the study of a defect (r²SCAN, against HSE06's band edges) run on YTa3N6 (#11), tellurium substitutional on yttrium (TeY) finished: mid-gap defect formation energy in the most favourable chemical-potential limit = 2.22 eV
the study of a defect (r²SCAN, against HSE06's band edges) run on monoclinic bismuth trioxide, calcium substitutional on bismuth (CaBi) finished: mid-gap defect formation energy in the most favourable chemical-potential limit = 0.23 eV
the study of a defect (r²SCAN, against HSE06's band edges, with one trapped carrier's self-interaction removed) run on calcium metagermanate wollastonite, lead substitutional on germanium (PbGe) finished: mid-gap defect formation energy in the most favourable chemical-potential limit = 1.81 eV
the study of a defect (r²SCAN+rVV10, against HSE06's band edges) run on AgMg2GaTe4 (#121), hydrogen interstitial (H_i) finished: mid-gap defect formation energy in the most favourable chemical-potential limit = 1.87 eV